{"formula": "a 5-layer stack of H-MoTe2 in AbA BcB CaC BcB AbA stacking", "case": "sites lettered from the bottom, anions in capitals", "xc": "rev-vdW-DF2 with spin-orbit coupling", "remark": "not checked against measurements", "CB edge position (0.63 of the way from the zone centre to K) vs. top vacuum level [eV]": -4.078, "CBM weight on layer 1 from the bottom [%]": 14, "CBM weight on layer 2 from the bottom [%]": 24, "CBM weight on layer 3 from the bottom [%]": 22, "CBM weight on layer 4 from the bottom [%]": 24, "CBM weight on layer 5 from the bottom [%]": 14}